adsorbate-free Ir(111), surface Ir atom (bonded to H and 9 Ir; 0.1 Å above the adsorbate-free surface's top heavy atom) beside the adsorbed product of the step GeH4 → GeH3* + H*, coverage 0.98 per nm²
functional: PBEsol ΔSCF on r2SCAN+rVV10 geometries
remark: its lab check passed, but had no case like this; the product may have lower forms
Ir 4f7/2 BE (vs. EF, one-point calibration to experiment): 60.53 eV
binding energy offset of the iridium 4f7/2 photoemission peak from the substrate's own peak: -0.28 eV

Zn-doped Cu Σ5 (210)[001] symmetric tilt grain boundary (fcc), most stable site, one solute atom per 0.86 nm²
functional: DFT (r2SCAN)
shortest Zn-Cu distance from the solute: 2.62 Å
Bader charge of the Zn solute: 0.27 e
Zn solute Voronoi volume: 13.6 Å^3

amorphous Al2O3 with 7.2 OH per nm², reaction C6H15OSi* + H* → C6H16OSi at a full inhibitor layer of butyl(dimethylamino)dimethylsilane (bound by SiMe2(nBu)(NMe2) + H* → SiC6H15* + C2H7N; 2.7 per nm²), 1.11 nm² cell
functional: transition-state theory on ωB97M-V//r2SCAN+rVV10
remark: r2SCAN+rVV10 missed its lab check on layers' densities and losses; one patch of a glass that a learned potential made; the slab has a lower form
Ea(forward, 250 °C) in the Arrhenius rate law: 0.42 eV
log10 of the first-order rate constant of the forward reaction in s⁻¹ at 250 °C: 8.8
log10(k_−1/s⁻¹) for the reverse step at 250 °C: 11.3
−kB d ln k_des/d(1/T) of the gaseous product at 250 °C: 1.27 eV
log10[k_des(product) (s⁻¹)] at 250 °C: 7.2

GaN (P63mc), ordered alloy with In on 1 of 6 Ga sites, wurtzite structure, neutral Ga5InN6 cell of symmetry P31m, in shear on (10-10) along [-12-10], other stresses relaxed
functional: DFT (r2SCAN)
separation of the gallium–nitrogen neighbours most extended by the load when sheared to 0% strain: 1.929 Å
separation of the gallium–nitrogen neighbours most extended by the load when sheared to 1.4% strain: 1.932 Å
separation of the gallium–nitrogen neighbours most extended by the load when sheared to 3.5% strain: 1.935 Å
separation of the gallium–nitrogen neighbours most extended by the load when sheared to 7% strain: 1.943 Å
separation of the gallium–nitrogen neighbours most extended by the load when sheared to 10.5% strain: 1.952 Å
separation of the gallium–nitrogen neighbours most extended by the load when sheared to 14% strain: 1.964 Å